- scandium yttrium nitride (Sc4Y3N7) (#12), neutral Y vacancy (V_Y) (site 2 of 2), supercell of 42 atoms: DFT-HSE06 (remark: doubtful: the moment doesn't fit the electron count, so bands are partly filled on this k-mesh) calculated widest band gap in the vicinity of the Fermi level 1.161 eV, calculated ε(lowest unoccupied) − ε(highest occupied) 0.000 eV, net spin magnetisation per cell 1.5 Bohr magnetons, largest local magnetic moment (spin contribution) 0.258 Bohr magnetons
- TiNbAl6 (Cmmm): DFT-PBEsol DOS within ~0.4 eV of EF 0.324 states/eV per atom
- 6H-SiC (#186), P substitutional on Si (P_Si) (site 3 of 3), x_P = 16.7%: DFT-PBEsol (remark: doubtful) calculated widest band gap in the vicinity of the Fermi level 0.985 eV; vs experimental value: undoped SiC (6H, P63mc): band gap = 3.02 eV (indirect)
- PdIn intermetallic (#166): WC (remark: doubtful) DOS within ~0.4 eV of EF 0.380 states/eV per atom
- Cu3Zn intermetallic (#187), neutral Zn vacancy (V_Zn), 36-atom host supercell, Zn-rich regime: optB88-vdW (remark: doubtful: it includes the strain energy of another functional's geometry) E_f 0.92 eV
- AlN (Fm-3m), (001) surface, 6.1 Å film: DFT-r2SCAN ionization potential (IP) 5.01 eV; vs experimental value: AlN (P63mc): ionisation energy = 9.5 eV (air-exposed epitaxial film, unchanged after sputter and anneal, synchrotron ARUPS)
- CrOCl, Se substitutional on Cl (Se_Cl) in a sheet, x_Se = 25%: DFT-r2SCAN (remark: doubtful) ionization potential (IP) 5.80 eV
- GaAlNAs (P3m1): PET-OMat-S (machine-learned potential) volume 17.0 A^3/atom
- palladium platinum silicide (PdPtSi2) (#26): DFT-PBEsol calculated E_gap 0.00 eV
- zirconium silicide (Zr3Si) (#86), (100)-oriented surface, 10.9 Å thick film: DFT-r2SCAN nearest-neighbor distance averaged over all atoms 2.750 Å, extent of the slab's atomic coordinates along the surface normal 10.15 Å, smallest interatomic separation 2.659 Å
- SrCaSn2O6 (Fm-3m): WC effective mass of electrons 0.18 m_0
- ordered Cs0.5K0.5Cl (#123): DFT-HSE06 (remark: doubtful: it includes the strain energy of another functional's geometry) KCl–CsCl mixing energy (Fm-3m endmembers as reference) 40.69 meV per atom
- ordered Hf0.5Zr0.5O2 (#115), neutral Hf vacancy (V_Hf), supercell of 24 atoms: DFT-PBEsol net spin magnetisation per cell 4 Bohr magnetons, largest local magnetic moment (spin contribution) 0.554 Bohr magnetons
- magnesium zinc oxide (Mg2ZnO3) (#10), Li substitutional on Zn (Li_Zn), 1 of 8 replaced: r²SCAN+rVV10 net spin magnetisation per cell 1 Bohr magnetons, largest local magnetic moment (spin contribution) 0.085 Bohr magnetons
- 4H-SnS2 (#186), sheet, 1 monolayer: HSE06@PBE ionization potential (IP) 7.32 eV; vs experimental value: SnS2 (P-3m1): ionisation energy = 6.44 eV (single crystal, 300 K, slight surface contamination, possible band bending, XPS)
- In2Si2O7 (#12), N substitutional on O (N_O) (site 2 of 3), x_N = 14.3%: DFT-HSE06 (remark: doubtful) calculated widest band gap in the vicinity of the Fermi level 2.491 eV
- HfZr4CN4 (#8), neutral N vacancy (V_N) (site 4 of 4), supercell of 30 atoms: DFT-PBE average outward displacement of the defect's nearest neighbors 0.066 Å, maximum atomic displacement in the host lattice 0.077 Å
- magnesium indium aluminum oxide (MgInAlO4) (#160), (11-20)-oriented surface, 6.6 Å thick film: PBE0 calculated E_gap 4.01 eV
- (001) θ-CuGa2 surface (#123), 17.3 Å thick film: DFT-PBE DOS within ~0.2 eV of EF 0.373 states/eV per atom
- manganese arsenide (MnAs) (#62), (100)-oriented surface, 10.8 Å thick film: PET-OMat-S (machine-learned potential) surface energy per unit area 1.60 J/m^2
- niobium molybdenum sulfide (NbMo3S8) (#25), neutral Nb antisite on the Mo site (Nb_Mo) (site 2 of 3), supercell of 24 atoms: r²SCAN+D3(BJ) (remark: doubtful) DOS within ~0.4 eV of EF 0.338 states/eV per atom
- ruthenium nickel silicide (RuNiSi4) (#123): DFT-PBEsol DOS within ~0.2 eV of EF 0.354 states/eV per atom, G_VRH 48.74 GPa, Young's modulus (Voigt–Reuss–Hill average) 133.4 GPa, elastic tensor component C11 223.1 GPa, elastic tensor component C12 120.6 GPa, elastic tensor component C13 155.2 GPa
- Hf2Nb2C2PN (#139), neutral N antisite on the P site (N_P), relative to the pure elements, supercell of 32 atoms: DFT-r2SCAN E_f -2.34 eV
- AgAu4In5 (Pm): DFT-r2SCAN ΔEf -0.17 eV per atom